At the PET-MAD-S 1.6 (machine-learned potential) level, the (110) facet of SrAg$_3$Ga$_2$ (space group C2/m, No. 12) (t$_{film}$ = 4.1 Å) shows an E$_{surf}$ of 0.91 J/m². According to LDA, the (110) surface of Sc5Ir4Pd (space group P4/mmm) (8.9 Å film) (remark: doubtful: it includes the strain energy of another functional's geometry) has an E$_{surf}$ of 2.29 J/m². According to PBEsol, the (010) facet of Zr$_2$CoSi (space group Pmc2$_1$, No. 26) (t$_{film}$ = 15.9 Å) has an E$_{surf}$ of 2.17 J/m². At the PBEsol level, the (001) surface of Ba2MnO4 (space group I4/mmm) (13.1 Å film) (remark: not the ground state) shows an E$_{surf}$ of 0.33 J/m². At the r2SCAN level, the (10$\bar{1}$0) facet of Zr$_3$RhCo$_2$Ga$_3$ (space group P$\bar{6}$2m, No. 189) (t$_{film}$ = 6.0 Å) shows an E$_{surf}$ of 2.30 J/m². According to r2SCAN, the (001) facet of LaAu$_4$ (space group I4/mmm, No. 139) (t$_{film}$ = 4.8 Å) has an E$_{surf}$ of 0.88 J/m². At the PBEsol level, the (11$\bar{2}$0) facet of SrZn$_2$F$_6$ (space group P$\bar{3}$1m, No. 162) (t$_{film}$ = 8.0 Å) shows an E$_{surf}$ of 0.54 J/m². At the r2SCAN level, the (11-20) surface of RaO (space group P63/mmc) (3.9 Å film) shows an E$_{surf}$ of 0.31 J/m². According to r2SCAN, the (100) facet of YTaAl (space group P4/nmm, No. 129) (t$_{film}$ = 8.1 Å) has an E$_{surf}$ of 1.70 J/m². According to r²SCAN+rVV10+SOC, the (101) facet of Hg$_2$SiTe$_4$ (space group I$\bar{4}$2m, No. 121) (t$_{film}$ = 5.6 Å) (remark: doubtful: it includes the strain energy of another functional's geometry) has an E$_{surf}$ of 0.22 J/m². At the PET-OMat-S (machine-learned potential) level, the (100) surface of WSi2C3 (space group Imm2) (4.6 Å film) shows an E$_{surf}$ of 1.79 J/m². According to PBEsol, the (11$\bar{2}$0) facet of CsYSnCl$_6$ (space group P312, No. 149) (t$_{film}$ = 10.8 Å) has an E$_{surf}$ of 0.19 J/m². At the r2SCAN level, the (001) facet of CoPd$_2$ (space group Immm, No. 71) (t$_{film}$ = 12.1 Å) shows an E$_{surf}$ of 1.72 J/m². At the LDA level, the (100) facet of Ba$_4$PI$_5$ (space group C2/m, No. 12) (t$_{film}$ = 10.1 Å) (remark: doubtful: it includes the strain energy of another functional's geometry) shows an E$_{surf}$ of 0.12 J/m². According to LDA, the (100) facet of RuRh$_2$Pt (space group I4/mmm, No. 139) (t$_{film}$ = 5.7 Å) (remark: doubtful: it includes the strain energy of another functional's geometry) has an E$_{surf}$ of 3.17 J/m². At the r2SCAN level, the (001) facet of scheelite-type gadolinium vanadate (t$_{film}$ = 5.6 Å) shows an E$_{surf}$ of 0.79 J/m².